First-principles data

| crystal | space group | system | method | net magnetization [μ_B/atom] |
|---|---|---|---|---|
| potassium rubidium manganese oxide (KRbMn2O3) | R-3m | pressure: 3 GPa | DFT-LDA | 1.13 |